Computed values

formula, space group, system, functional, remark, result, experiment
Mo2CrB6, #166, "double counting: fixed, bands: r2scan, kelvin: 600", "r²SCAN+DMFT at 600 K with a fixed double counting, paramagnetic", -, PM-state E_gap (DMFT) 0.0 eV; largest screened local moment along one axis from paramagnetic DMFT 1.04 Bohr magnetons; largest instantaneous local magnetic moment along one axis from DMFT 2.17 Bohr magnetons, -
SrFeVO5, #15, -, r²SCAN+U, -, calculated VBM–CBM gap 2.20 eV, -
Sc2HfSi, #86, -, r²SCAN, the magnetic order is undecided, highest magnetic moment on any atom 0.06 Bohr magnetons; magnetization 0.05 T; Fermi-level spin polarization magnitude 1 %; energy change from FM to the most stable non-FM ordering 1 meV per magnetic atom, -
dichromium phosphide(100), #58, -, r²SCAN, -, E_surf 1.46 J/m^2, -
ordered In0.5Al0.5Bi, #129, -, r²SCAN+rVV10, -, D_calc 7.87 g/cc; decomposition energy (negative if stable) 141 meV per atom; cohesion energy 2.75 eV atom⁻¹; total DOS at the Fermi energy 0.32 per eV per atom, -
MnFe6H, #139, -, r²SCAN, -, magnetic moment 2.38 μB/atom, -
WSi3, #51, -, r²SCAN, -, D_calc 7.47 g/cc; decomposition energy (negative if stable) 124 meV per atom; cohesion energy 5.60 eV atom⁻¹; total DOS at the Fermi energy 0.13 per eV per atom, -
WC-type vanadium(III) nitride, -, -, r²SCAN, -, modulus of rigidity 279 GPa; E-modulus 663 GPa, "VN (NaCl type, Fm-3m): shear modulus 142 GPa, Young's modulus 357 GPa"
ScPtGe3As9, #6, -, r²SCAN+rVV10, -, magnetic moment 0.00 μB/atom, -
HfV2O5, P21/c, -, r²SCAN+U, the magnetic order is undecided, highest magnetic moment on any atom 1.46 Bohr magnetons; magnetization 0.00 T; energy change from FM to the most stable non-FM ordering -12 meV per magnetic atom, -
Hf6Nb2Mn11, #187, -, r²SCAN, -, bulk elastic modulus 97 GPa, -
NiInGe, #129, -, r²SCAN, -, atomic volume 17.3 Å^3/atom, -
Rb2Ba5MgFe4W2O19, #186, -, r²SCANh, -, formation enthalpy -2.53 eV atom⁻¹, -
Pt4Si, #65, -, "a learned potential, harmonic, on a structure that the potential relaxed and DFT didn't", -, "lowest zone-center optical phonon frequency (MLIP, imaginary shown as negative) 67 cm⁻¹; highest Γ-point phonon frequency without LO-TO splitting (machine-learning potential) 396 cm⁻¹; lowest phonon frequency at cell-doubling wavevectors from a machine-learning potential (negative if imaginary) 48 cm⁻¹; wavenumber of the largest imaginary mode from a machine-learned force field (written as negative, 0 if absent) 0 cm⁻¹; highest phonon frequency from a machine-learned interatomic potential 396 cm⁻¹; first moment of the normalised phonon DOS from a machine-learned potential 162 cm⁻¹", -
WZn3As4, P-1, -, r²SCAN+rVV10, -, formation enthalpy -0.11 eV atom⁻¹, -
TaV4Mn, #216, "double counting: fixed, bands: r2scan, kelvin: 600", "r²SCAN+DMFT at 600 K with a fixed double counting, paramagnetic", -, PM-state E_gap (DMFT) 0.0 eV; long-time local moment from DMFT 1.04 Bohr magnetons; DMFT instantaneous local magnetic moment 2.46 Bohr magnetons, -
Cu4HfO4, #91, -, r²SCAN, -, D_calc 7.23 g/cc; decomposition energy (negative if stable) 88 meV per atom; cohesion energy 5.22 eV atom⁻¹, -
NaTlRhMo2O3(PO4)3, #59, -, r²SCAN+U, -, decomposition energy (negative if stable) 53 meV per atom, -
Fe2HfSi, #225, -, HSE, -, calculated VBM–CBM gap 2.02 eV, -
ordered Sn0.6Ge0.4, #82, -, r²SCAN, -, magnetic moment 0.00 μB/atom, -
CuNiF8, C2/c, -, r²SCAN, -, bulk elastic modulus 48 GPa, -
Mn4Cu(001), #139, -, r²SCAN, -, E_surf 1.93 J/m^2, -
TmSc3O6, #146, -, r²SCAN, -, D_calc 5.35 g/cc; decomposition energy (negative if stable) 13 meV per atom, -
AuRuO2, Imm2, -, r²SCAN, -, D_calc 10.27 g/cc; decomposition energy (negative if stable) 219 meV per atom; cohesion energy 4.53 eV atom⁻¹; total DOS at the Fermi energy 0.31 per eV per atom, -
Cr2Pt4Si, I4/mmm, -, r²SCAN, -, modulus of rigidity 85 GPa; E-modulus 224 GPa, -
CaSc2Si2, #127, -, r²SCAN, -, formation enthalpy -0.56 eV atom⁻¹, -
Zr4CoPd4Sn4(111), #215, -, r²SCAN+rVV10, -, E_surf 1.90 J/m^2, -
Li22Cu4O13, #12, -, r²SCAN, -, E-modulus 146 GPa, -
Cu2Ni3O5, #12, -, r²SCAN+U, -, D_calc 6.77 g/cc; decomposition energy (negative if stable) 54 meV per atom, -
Fe3Mo2O9, #4, -, r²SCAN+U, -, highest magnetic moment on any atom 3.79 Bohr magnetons; magnetization 0.14 T; energy change from FM to the most stable non-FM ordering -193 meV per magnetic atom, -
cubic cobaltous oxide, #225, -, r²SCAN+U, -, calculated minimum vertical gap between the valence and conduction bands 3.13 eV, -
Rb3Y2(AsO4)3, #5, -, r²SCAN, -, high-frequency dielectric constant ε_∞ (r2SCAN) 2.98, -